Relaxed structures from a DFT study of these cases:
- an O vacancy with added H near the interface of amorphous Al2O3 on ZnO(11-20)
- an O vacancy near the interface of amorphous Al2O3 on ZnO(11-20)

They can include metastable forms and reference structures, such as a clean host or a free molecule. Learned potentials proposed many of the starting structures, and made any amorphous part.

A periodic cell (Al50HO138Zn64, charge +3), relaxed in r2SCAN:
253
Lattice="11.2082 0 0 0 10.4233 0 0 0 24.4161" pbc="T T T"
Zn 7.511 2.676 0.279
O 3.918 7.178 0.537
O 9.666 1.755 0.592
Zn 3.816 5.177 0.614
O 7.56 10.065 0.609
Zn 9.552 10.215 0.577
Zn 1.861 2.635 0.806
O 1.861 4.626 0.766
O 7.562 4.567 0.798
Zn 1.962 7.907 0.76
Zn 7.635 7.947 0.828
Zn 3.732 0.089 0.931
O 3.774 2.094 0.867
Zn 9.313 5.254 0.927
O 9.464 7.276 0.855
O 1.993 9.802 0.866
O 6.711 2.097 2.217
Zn 6.719 0.141 2.304
Zn 10.334 2.547 2.255
O 4.725 4.676 2.298
Zn 6.623 5.238 2.294
Zn 4.812 7.828 2.255
O 4.865 9.818 2.346
O 10.369 9.791 2.347
O 1.025 1.982 2.402
Zn 4.871 2.707 2.405
O 10.399 4.543 2.387
O 1.111 7.205 2.449
O 6.673 7.221 2.377
Zn 10.465 7.833 2.44
Zn 1.013 10.422 2.377
Zn 1.03 5.251 2.461
O 9.466 1.993 3.936
Zn 7.61 2.657 3.863
O 7.58 4.631 3.943
O 3.906 7.239 3.924
O 7.606 9.819 3.905
Zn 3.901 0.013 3.959
Zn 9.47 0.016 3.957
O 3.897 1.998 3.96
Zn 2.021 2.605 3.983
O 2.017 4.585 4.011
Zn 9.46 5.203 4.002
Zn 3.864 5.263 3.96
O 9.483 7.185 4.027
Zn 7.619 7.836 3.982
Zn 2.04 7.864 4.033
O 2.025 9.835 3.994
Zn 6.704 0.018 5.538
O 6.707 1.999 5.513
Zn 10.43 2.604 5.541
Zn 1.081 0.01 5.604
O 1.09 1.986 5.605
Zn 4.841 2.627 5.568
O 4.815 4.609 5.562
O 10.429 4.584 5.599
Zn 1.086 5.214 5.629
Zn 6.684 5.235 5.571
O 1.103 7.195 5.638
O 6.703 7.21 5.615
Zn 4.837 7.83 5.566
Zn 10.437 7.813 5.631
O 4.84 9.807 5.56
O 10.428 9.795 5.564
Zn 7.662 2.595 7.131
O 7.654 9.788 7.13
O 3.913 1.976 7.17
O 9.527 1.962 7.176
Zn 2.045 2.599 7.218
O 2.036 4.578 7.228
O 7.643 4.574 7.153
Zn 3.897 5.214 7.201
Zn 9.511 5.194 7.235
O 3.92 7.192 7.198
Zn 7.658 7.814 7.232
O 2.039 9.788 7.194
Zn 3.901 10.42 7.174
Zn 9.519 10.404 7.206
O 9.524 7.174 7.261
Zn 2.045 7.81 7.259
O 6.747 1.949 8.751
O 1.141 1.963 8.849
Zn 4.886 2.592 8.77
Zn 10.479 2.579 8.787
O 4.845 4.571 8.803
O 10.459 4.559 8.839
Zn 6.71 5.197 8.771
Zn 4.885 7.798 8.817
O 10.461 9.744 8.802
O 4.863 9.773 8.755
Zn 1.105 10.403 8.823
Zn 6.727 10.392 8.762
Zn 1.122 5.173 8.874
O 1.141 7.156 8.891
O 6.758 7.169 8.872
Zn 10.471 7.765 8.885
Zn 7.705 2.576 10.349
O 7.657 4.55 10.338
O 7.694 9.691 10.302
O 9.565 1.912 10.396
O 3.984 1.954 10.373
Zn 3.931 5.171 10.446
O 2.062 9.73 10.375
Zn 3.907 10.395 10.363
Zn 9.535 10.354 10.444
Zn 2.122 2.577 10.464
O 2.053 4.566 10.486
Zn 9.539 5.094 10.507
O 4.02 7.147 10.456
Zn 7.705 7.731 10.513
Zn 2.152 7.766 10.47
O 9.596 7.102 10.565
O 4.896 9.738 11.924
O 6.765 1.827 11.961
Zn 10.635 2.362 11.986
Zn 6.767 10.241 11.967
O 1.322 1.844 12.117
Zn 4.875 2.513 12.055
O 10.486 4.355 12.082
O 4.897 4.537 12.091
Zn 6.817 5.103 12.061
Zn 4.959 7.747 12.127
Zn 10.602 7.828 12.058
O 10.516 9.791 12.055
Zn 1.226 10.306 12.112
Zn 1.119 5.104 12.196
O 1.246 7.16 12.214
O 6.86 7.082 12.299
O 7.997 4.033 13.113
O 2.624 9.431 13.202
O 7.959 9.364 13.178
O 9.304 1.499 13.387
O 3.732 1.626 13.365
Al 7.727 2.354 13.377
O 2.423 4.22 13.414
H 8.914 6.159 13.36
O 3.761 6.808 13.41
Al 4.118 10.33 13.523
Al 3.992 5.05 13.594
Al 2.282 7.773 13.581
Al 9.63 4.673 13.693
Al 8.002 7.637 13.678
Al 2.178 2.416 13.763
Al 9.57 9.978 13.76
O 9.872 8.078 14.036
O 0.533 2.854 14.336
O 0.08 5.529 14.305
O 5.461 9.907 14.492
O 11.08 0.177 14.569
O 6.762 1.893 14.763
Al 10.388 1.875 14.842
O 4.927 4.233 14.846
Al 10.992 7.097 15.025
O 1.249 8.1 15.041
O 9.477 3.604 15.121
Al 1.268 4.372 15.233
Al 6.826 0.134 15.32
O 7.537 7.261 15.364
O 8.613 10.279 15.481
O 2.437 0.359 15.676
O 2.497 2.985 15.725
O 2.732 5.552 15.696
Al 1.001 9.838 15.691
Al 6.115 3.133 15.876
Al 3.763 4.146 16.242
O 6.87 4.77 16.332
O 4.931 7.678 16.297
Al 6.204 6.428 16.449
O 10.196 1.747 16.615
O 10.245 6.728 16.567
Al 3.155 1.493 16.835
Al 10.053 3.501 16.786
O 0.359 4.423 16.815
Al 8.653 7.421 16.756
O 4.627 2.673 16.895
Al 3.426 6.75 16.968
O 6.369 10.342 17.019
Al 9.471 0.107 17.072
O 11.133 9.694 17.174
O 7.216 2.533 17.277
O 4.591 5.39 17.439
Al 5.019 9.106 17.59
O 1.741 6.848 17.723
O 3.937 0.061 17.835
O 8.815 8.829 17.799
Al 7.451 4.18 17.869
O 7.306 6.834 17.873
Al 0.22 5.923 17.951
O 9.183 4.334 18.111
Al 6.988 1.094 18.236
O 2.15 1.614 18.411
O 3.908 7.879 18.425
O 8.676 0.723 18.617
Al 11.089 9.02 18.837
O 2.797 4.176 18.851
Al 4.527 4.494 19.014
Al 7.588 8.252 18.972
Al 1.339 3.056 19.114
O 10.678 7.279 19.096
Al 2.821 0.148 19.178
O 6.286 4.125 19.198
Al 2.379 7.67 19.16
O 6.12 9.189 19.181
O 1.626 9.25 19.305
O 10.878 2.378 19.384
O 0.377 4.741 19.35
Al 9.976 3.94 19.737
O 6.274 1.466 19.929
Al 9.68 1.251 20.077
O 10.388 9.936 20.2
O 8.637 2.777 20.306
Al 6.958 3.107 20.533
O 2.178 6.644 20.492
O 8.149 7.739 20.543
Al 5.676 10.287 20.506
Al 9.806 6.952 20.624
Al 2.368 4.819 20.68
O 3.878 10.327 20.671
O 4.225 4.738 20.764
O 1.791 3.063 20.875
O 9.471 5.226 20.893
O 6.868 4.382 21.794
O 11.018 7.596 21.776
O 6.619 9.655 21.867
O 10.111 1.185 21.981
Al 10.863 9.946 21.965
O 1.358 0.19 22.065
Al 5.282 5.09 22.112
Al 1.643 1.997 22.213
O 5.441 6.85 22.167
Al 1.594 7.085 22.152
Al 7.086 7.783 22.153
Al 3.109 10.123 22.348
O 1.858 5.271 22.379
Al 8.627 4.942 22.476
O 2.905 8.282 22.556
O 3.286 1.593 22.749
O 8.441 6.762 22.826
O 8.737 3.307 23.131
Al 10.101 2.285 23.37
Al 4.554 7.93 23.421
O 10.159 9.212 23.446
O 0.656 2.822 23.496
O 4.63 4.183 23.516
O 10.289 5.295 23.597
Al 10.216 7.347 23.552
O 4.492 9.82 23.589
Al 6.344 10.164 23.628
O 6.115 1.577 23.661
Al 4.546 2.407 23.687
Al 0.837 5.031 23.759
O 6.367 8.254 23.845
O 0.857 6.963 23.929

A periodic cell (Al50HO138Zn64, net moment 1 μB), relaxed in r2SCAN:
253
Lattice="11.2082 0 0 0 10.4233 0 0 0 24.4161" pbc="T T T"
Zn 7.523 2.721 0.257
O 3.931 7.179 0.51
O 9.673 1.754 0.588
Zn 3.819 5.18 0.621
O 7.558 10.077 0.579
Zn 9.55 10.222 0.6
O 7.54 4.65 0.656
O 3.78 2.097 0.842
Zn 1.863 2.64 0.801
O 1.859 4.638 0.754
O 9.462 7.304 0.844
Zn 1.984 7.93 0.781
Zn 7.627 7.967 0.827
O 1.986 9.835 0.783
Zn 3.731 0.09 0.94
Zn 9.296 5.276 0.958
O 6.731 2.11 2.165
Zn 6.639 5.223 2.235
Zn 6.73 0.152 2.297
Zn 10.347 2.535 2.26
O 4.731 4.664 2.276
O 6.679 7.22 2.349
Zn 4.823 7.822 2.258
O 4.88 9.812 2.323
O 10.384 9.786 2.339
Zn 1.034 10.413 2.349
O 1.038 1.978 2.389
Zn 4.885 2.7 2.394
O 10.406 4.534 2.365
O 1.123 7.195 2.432
Zn 10.478 7.832 2.441
Zn 1.033 5.243 2.477
Zn 7.618 2.635 3.844
O 3.913 1.973 3.936
O 9.476 1.971 3.927
O 7.586 4.608 3.895
O 3.913 7.214 3.903
O 7.617 9.8 3.879
Zn 2.034 2.577 3.983
O 2.03 4.557 3.999
Zn 3.878 5.238 3.951
Zn 9.461 5.176 3.999
O 9.488 7.157 4.001
Zn 2.049 7.844 4.031
Zn 7.622 7.815 3.964
O 2.035 9.814 3.971
Zn 3.911 10.412 3.953
Zn 9.483 10.417 3.964
O 6.72 1.962 5.494
Zn 10.438 2.563 5.539
O 4.827 4.569 5.547
Zn 6.698 5.193 5.535
Zn 4.843 7.795 5.55
O 4.854 9.77 5.549
Zn 6.719 10.405 5.525
O 1.102 1.95 5.6
Zn 4.852 2.59 5.555
O 10.44 4.542 5.583
Zn 1.096 5.176 5.621
O 1.109 7.156 5.628
O 6.708 7.17 5.59
Zn 10.444 7.781 5.6
O 10.439 9.76 5.569
Zn 1.096 10.397 5.591
Zn 7.668 2.55 7.113
O 7.652 4.529 7.135
O 7.667 9.745 7.129
O 3.924 1.937 7.168
O 9.537 1.919 7.185
Zn 2.054 2.559 7.208
O 2.047 4.538 7.227
Zn 9.521 5.142 7.213
Zn 3.911 5.17 7.177
O 3.924 7.149 7.187
O 9.523 7.124 7.228
Zn 2.053 7.771 7.236
Zn 7.658 7.771 7.197
O 2.046 9.747 7.198
Zn 3.913 10.381 7.155
Zn 9.533 10.363 7.211
Zn 6.726 5.152 8.737
Zn 6.744 10.352 8.747
O 6.761 1.908 8.761
Zn 10.49 2.528 8.78
Zn 4.899 2.555 8.751
O 4.858 4.533 8.8
O 10.469 4.508 8.837
Zn 10.476 7.734 8.803
Zn 4.897 7.761 8.778
O 4.875 9.733 8.754
O 10.468 9.709 8.847
Zn 1.12 10.37 8.81
O 1.155 1.927 8.864
Zn 1.129 5.133 8.851
O 1.141 7.12 8.898
O 6.765 7.128 8.863
Zn 7.722 2.517 10.337
O 7.668 4.496 10.33
O 7.712 9.686 10.328
Zn 3.928 10.375 10.335
O 4.002 1.933 10.39
O 9.593 1.872 10.439
Zn 3.935 5.134 10.41
O 4.027 7.113 10.444
Zn 2.185 7.752 10.419
O 2.068 9.71 10.402
Zn 2.136 2.547 10.451
O 2.056 4.539 10.493
Zn 9.546 5.045 10.474
O 9.578 7.053 10.505
Zn 7.705 7.727 10.463
Zn 9.564 10.317 10.487
Zn 10.713 7.808 11.809
O 4.938 9.732 11.912
O 6.8 1.842 12.025
Zn 10.653 2.372 11.995
Zn 4.892 2.499 12.047
Zn 6.803 5.071 11.995
Zn 6.819 10.244 12
O 1.331 1.831 12.147
O 10.503 4.37 12.104
O 4.899 4.518 12.089
Zn 4.943 7.737 12.076
Zn 1.265 10.297 12.122
Zn 1.156 5.085 12.181
O 1.273 7.15 12.249
O 10.557 9.687 12.17
O 6.815 7.045 12.278
O 8.019 4.124 13.147
O 8.077 9.27 13.117
O 2.677 9.438 13.228
H 9.062 6.341 13.291
O 9.303 1.51 13.426
O 3.748 1.624 13.387
Al 7.755 2.429 13.421
O 2.438 4.21 13.421
O 3.788 6.8 13.425
Al 4.181 10.336 13.489
Al 4.008 5.035 13.585
Al 7.91 7.596 13.62
Al 2.328 7.783 13.591
Al 9.667 4.719 13.701
Al 2.19 2.418 13.764
Al 9.583 9.95 13.841
O 0.096 5.535 14.339
O 0.55 2.86 14.362
O 5.539 9.962 14.463
O 11.07 0.207 14.626
O 9.813 8.173 14.62
O 6.798 1.986 14.824
Al 10.39 1.909 14.864
O 4.901 4.228 14.858
O 9.488 3.64 15.122
Al 11.13 7.069 15.137
O 1.326 8.126 15.071
Al 1.256 4.345 15.298
O 7.486 7.309 15.33
Al 6.787 0.253 15.386
O 8.552 10.295 15.505
O 2.408 0.378 15.739
O 2.696 5.56 15.719
Al 0.989 9.855 15.732
O 2.497 2.992 15.772
Al 6.152 3.214 15.95
Al 3.762 4.159 16.259
O 6.859 4.851 16.254
O 4.947 7.717 16.329
Al 8.935 7.819 16.25
Al 6.26 6.51 16.436
O 10.131 1.771 16.625
O 10.292 6.72 16.632
Al 9.954 3.528 16.829
Al 3.157 1.512 16.871
O 4.642 2.687 16.924
O 0.32 4.385 16.862
Al 3.414 6.752 16.99
O 6.33 0.084 17.07
Al 9.42 0.148 17.104
O 11.061 9.682 17.196
O 7.277 2.747 17.355
O 4.537 5.382 17.46
Al 5.011 9.132 17.627
O 1.703 6.837 17.739
O 8.669 8.79 17.673
O 3.924 0.075 17.861
Al 7.412 4.578 17.922
Al 0.153 5.926 17.992
O 7.169 6.578 18.004
Al 7.01 1.269 18.241
O 9.181 4.445 18.158
O 2.138 1.618 18.441
O 3.863 7.896 18.417
O 8.657 0.729 18.63
O 2.767 4.172 18.869
Al 7.559 8.081 18.876
Al 11.092 9.023 18.874
Al 4.492 4.51 19.042
Al 1.311 3.067 19.119
O 10.653 7.307 19.138
O 6.122 9.108 19.142
Al 2.819 0.159 19.208
O 6.245 4.173 19.233
Al 2.347 7.67 19.163
O 1.618 9.262 19.303
O 10.847 2.4 19.356
O 0.373 4.76 19.403
Al 9.952 3.963 19.762
O 6.267 1.486 19.921
Al 9.671 1.27 20.092
O 10.376 9.957 20.193
O 8.625 2.784 20.303
Al 6.954 3.144 20.534
O 2.164 6.657 20.499
O 8.13 7.735 20.495
Al 5.712 10.264 20.45
Al 2.315 4.825 20.687
Al 9.773 6.968 20.673
O 3.906 10.315 20.659
O 4.178 4.753 20.785
O 1.756 3.058 20.881
O 9.462 5.235 20.925
O 6.862 4.399 21.809
O 11.025 7.654 21.771
O 6.639 9.664 21.831
O 1.374 0.178 22.023
O 10.134 1.188 21.966
Al 10.872 9.938 21.962
Al 5.272 5.098 22.113
O 5.446 6.859 22.14
Al 7.091 7.799 22.12
Al 1.639 1.984 22.217
Al 1.591 7.11 22.16
Al 3.128 10.127 22.349
O 1.814 5.286 22.375
Al 8.637 4.952 22.537
O 2.922 8.287 22.534
O 3.294 1.591 22.719
O 8.483 6.814 22.773
O 8.768 3.295 23.097
Al 10.11 2.276 23.374
Al 4.57 7.938 23.41
O 10.158 9.24 23.445
O 0.664 2.784 23.5
O 4.608 4.185 23.499
O 6.119 1.59 23.609
O 10.284 5.328 23.604
Al 10.216 7.381 23.566
O 4.511 9.823 23.569
Al 6.355 10.181 23.601
Al 4.549 2.409 23.67
Al 0.827 5.091 23.784
O 6.385 8.261 23.805
O 0.861 7.001 23.922

A periodic cell (Al50HO138Zn64, charge +2, net moment 1 μB), relaxed in r2SCAN:
253
Lattice="11.2082 0 0 0 10.4233 0 0 0 24.4161" pbc="T T T"
Zn 7.512 2.7 0.271
O 3.923 7.18 0.533
O 9.68 1.751 0.591
Zn 3.817 5.181 0.619
O 7.563 10.072 0.6
Zn 9.559 10.215 0.582
O 7.549 4.607 0.745
Zn 1.864 2.638 0.805
O 1.861 4.63 0.763
Zn 1.966 7.917 0.768
Zn 7.638 7.958 0.831
O 1.987 9.819 0.826
Zn 3.729 0.089 0.939
O 3.779 2.097 0.862
Zn 9.308 5.27 0.937
O 9.469 7.287 0.852
O 6.728 2.11 2.188
Zn 6.726 0.15 2.3
Zn 10.343 2.544 2.256
O 4.731 4.675 2.294
Zn 6.634 5.233 2.285
Zn 4.818 7.828 2.259
O 4.875 9.818 2.339
O 10.375 9.79 2.344
O 1.033 1.983 2.398
Zn 4.881 2.708 2.401
O 10.398 4.543 2.38
O 1.117 7.202 2.448
O 6.68 7.221 2.37
Zn 10.473 7.835 2.446
Zn 1.023 10.419 2.363
Zn 1.03 5.251 2.466
O 9.471 1.989 3.931
Zn 7.617 2.657 3.856
O 7.582 4.628 3.937
O 3.912 7.234 3.919
O 7.609 9.818 3.894
Zn 3.904 0.008 3.958
Zn 9.476 0.011 3.958
O 3.908 1.993 3.95
Zn 2.03 2.598 3.983
O 2.021 4.579 4.008
Zn 9.461 5.2 4.004
Zn 3.868 5.258 3.96
O 9.486 7.181 4.025
Zn 7.623 7.834 3.982
Zn 2.045 7.861 4.036
O 2.029 9.831 3.986
Zn 6.707 0.011 5.534
O 6.712 1.991 5.501
Zn 10.434 2.597 5.539
Zn 1.086 0.002 5.598
O 1.094 1.979 5.601
Zn 4.846 2.621 5.566
O 4.816 4.602 5.562
O 10.431 4.576 5.597
Zn 1.089 5.207 5.629
Zn 6.686 5.227 5.568
O 1.106 7.186 5.639
O 6.706 7.203 5.611
Zn 4.839 7.823 5.568
Zn 10.441 7.807 5.632
O 4.844 9.798 5.556
O 10.431 9.787 5.562
Zn 7.662 2.587 7.123
O 7.655 9.78 7.126
O 3.914 1.968 7.166
O 9.528 1.955 7.173
Zn 2.046 2.591 7.215
O 2.036 4.569 7.231
O 7.644 4.565 7.154
Zn 3.898 5.206 7.199
Zn 9.511 5.186 7.233
O 3.921 7.184 7.199
Zn 7.659 7.807 7.229
O 2.038 9.78 7.193
Zn 3.902 10.412 7.17
Zn 9.52 10.397 7.203
O 9.525 7.166 7.263
Zn 2.046 7.804 7.259
O 6.747 1.942 8.748
Zn 4.885 2.585 8.764
Zn 10.477 2.574 8.781
O 4.843 4.564 8.807
O 10.456 4.553 8.844
Zn 6.71 5.188 8.767
Zn 4.885 7.792 8.816
O 10.459 9.737 8.804
O 4.862 9.765 8.754
Zn 1.105 10.398 8.818
Zn 6.726 10.386 8.755
O 1.139 1.958 8.851
Zn 1.121 5.166 8.872
O 1.141 7.149 8.896
O 6.758 7.162 8.874
Zn 10.471 7.76 8.882
Zn 7.701 2.571 10.341
O 7.654 4.546 10.344
O 7.694 9.687 10.301
O 9.562 1.91 10.398
O 3.981 1.952 10.374
Zn 3.928 5.165 10.441
O 2.057 9.726 10.379
Zn 3.905 10.391 10.356
Zn 9.534 10.351 10.439
Zn 2.119 2.574 10.459
O 2.048 4.564 10.495
Zn 9.537 5.09 10.505
O 4.019 7.141 10.461
Zn 7.705 7.728 10.506
Zn 2.153 7.764 10.466
O 9.595 7.098 10.572
O 4.894 9.735 11.922
O 6.761 1.825 11.963
Zn 10.631 2.36 11.979
Zn 4.87 2.509 12.047
Zn 6.766 10.237 11.96
O 1.318 1.845 12.122
O 10.481 4.353 12.09
O 4.893 4.534 12.096
Zn 6.814 5.101 12.058
Zn 4.958 7.746 12.124
Zn 10.604 7.833 12.053
O 10.514 9.794 12.061
Zn 1.229 10.306 12.106
Zn 1.116 5.104 12.196
O 1.245 7.16 12.222
O 6.858 7.079 12.305
O 7.989 4.034 13.124
O 2.623 9.436 13.212
O 7.956 9.365 13.179
O 9.299 1.501 13.392
O 3.729 1.627 13.369
Al 7.72 2.353 13.376
O 2.418 4.221 13.427
H 8.912 6.158 13.374
O 3.759 6.808 13.416
Al 4.126 10.329 13.517
Al 3.991 5.049 13.593
Al 2.282 7.777 13.583
Al 9.625 4.671 13.697
Al 7.999 7.638 13.677
Al 2.173 2.412 13.759
Al 9.566 9.979 13.759
O 9.867 8.079 14.04
O 0.534 2.851 14.348
O 0.079 5.527 14.312
O 5.451 9.914 14.506
O 11.07 0.176 14.576
O 6.76 1.898 14.769
Al 10.383 1.875 14.845
O 4.924 4.239 14.853
Al 10.989 7.097 15.024
O 1.245 8.101 15.044
O 9.477 3.606 15.128
Al 1.269 4.37 15.236
Al 6.816 0.137 15.322
O 7.533 7.262 15.366
O 8.604 10.28 15.484
O 2.421 0.365 15.692
O 2.497 2.99 15.739
O 2.729 5.556 15.707
Al 0.995 9.839 15.694
Al 6.114 3.137 15.879
Al 3.761 4.15 16.249
O 6.868 4.773 16.335
O 4.929 7.68 16.302
Al 6.201 6.43 16.45
O 10.191 1.746 16.619
O 10.243 6.73 16.568
Al 3.149 1.498 16.839
Al 10.053 3.501 16.791
O 0.358 4.424 16.821
Al 8.65 7.421 16.755
O 4.628 2.679 16.904
Al 3.424 6.753 16.973
O 6.368 10.349 17.027
Al 9.464 0.106 17.072
O 11.125 9.692 17.178
O 7.218 2.539 17.281
O 4.591 5.395 17.447
Al 5.016 9.114 17.588
O 1.736 6.851 17.729
O 3.937 0.069 17.84
O 8.807 8.829 17.797
Al 7.45 4.186 17.873
O 7.305 6.831 17.875
Al 0.216 5.926 17.954
O 9.183 4.34 18.114
Al 6.989 1.101 18.24
O 2.15 1.619 18.42
O 3.902 7.887 18.425
O 8.675 0.722 18.62
Al 11.085 9.018 18.84
O 2.796 4.181 18.854
Al 4.527 4.495 19.017
Al 7.583 8.252 18.971
Al 1.337 3.063 19.117
O 10.67 7.279 19.1
Al 2.82 0.152 19.183
O 6.286 4.128 19.202
Al 2.376 7.674 19.163
O 6.114 9.186 19.183
O 1.623 9.253 19.306
O 10.877 2.382 19.382
O 0.374 4.745 19.354
Al 9.973 3.943 19.742
O 6.272 1.469 19.931
Al 9.68 1.254 20.077
O 10.386 9.938 20.199
O 8.635 2.778 20.301
Al 6.96 3.111 20.541
O 2.18 6.646 20.494
O 8.146 7.741 20.539
Al 5.675 10.289 20.507
Al 9.8 6.951 20.634
Al 2.37 4.823 20.686
O 3.878 10.329 20.673
O 4.226 4.741 20.766
O 1.79 3.068 20.876
O 9.468 5.224 20.9
O 6.869 4.387 21.798
O 11.021 7.601 21.771
O 6.624 9.66 21.863
O 10.116 1.19 21.976
Al 10.865 9.95 21.963
O 1.36 0.194 22.055
Al 5.285 5.093 22.116
Al 1.643 1.999 22.214
O 5.444 6.854 22.164
Al 1.595 7.09 22.156
Al 7.088 7.787 22.155
O 1.856 5.274 22.38
Al 3.108 10.126 22.356
Al 8.634 4.943 22.498
O 2.91 8.285 22.55
O 3.286 1.596 22.744
O 8.451 6.773 22.817
O 8.736 3.297 23.13
Al 10.103 2.283 23.373
Al 4.557 7.935 23.422
O 10.159 9.217 23.438
O 0.657 2.822 23.492
O 4.625 4.185 23.513
O 6.116 1.583 23.645
O 10.287 5.301 23.594
Al 10.22 7.354 23.553
O 4.498 9.823 23.584
Al 6.347 10.171 23.625
Al 4.547 2.409 23.685
Al 0.836 5.044 23.764
O 6.372 8.258 23.84
O 0.859 6.972 23.924
